DFT results

| compound | symmetry | case | functional | remark | result | measured |
|---|---|---|---|---|---|---|
| Mn5V3 | Cmmm | - | r2SCAN | doubtful | spectral reflectance at 589 nm 50.19 %; n(589 nm) 3.665; optical extinction coefficient at a wavelength of 589 nm 2.769; n(193 nm) 0.870; optical extinction coefficient at a wavelength of 193 nm 1.997 | - |
| GaSc2YN4 | Cm | - | PBEsol | - | electron band mass 0.30 mₑ | - |
| SnCs2F6 | Fm-3m | - | PBEsol | without LO-TO splitting | highest Γ-point phonon frequency 538 cm^-1 | - |
| SnSb | R3m | - | HSE06 | - | density of states N(E) averaged over approximately EF ± 0.2 eV 0.063 states/eV per atom | - |
| C15 Mo2Zr | Fd-3m | - | MACE-MPA-0 (machine-learned potential) | - | compression modulus 167 GPa | bulk modulus 200.4 GPa (C15 Laves, polycrystal, sample with 5% Mo, corrected for porosity, ultrasonic pulse-echo) |
| SiTe2 | Pa-3 | uniaxial [111] strain of -0.8% | HISS | - | V/N 25 Å3/atom | - |
| AlCoCu | P-62m | in the TiCoAl lattice | rMS-RPBEl | - | total magnetic moment per atom 0.3 μB/atom | - |
| Cu3Nb | Pm-3m | - | PBEsol+DMFT | - | maximum long-time d-shell magnetic moment in the paramagnetic phase 0.942 μB; max. d-shell μ_inst 2.011 μB; mass enhancement m*/m 1.439 | - |
| Ba2HfOS3 | Immm | -0.5% biaxial strain in the (001) plane | r2SCAN | - | strain energy 0.879 meV/atom; mean in-plane normal stress in the tension-positive convention -1.044 GPa | - |
| CoNi2Ga | P4/mmm | - | AM05 | - | V/N 11 Å3/atom | - |
| FeCaCl5 | C2/c | - | HSE06 | not the ground state; doubtful: it includes the strain energy of another functional's geometry | formation energy -1.6 eV/atom | - |
| UOS | P4/nmm | - | HSEsol | - | maximum local spin moment 1.989 μB | ordered moment 1.9 μB (for U, neutron diffraction) |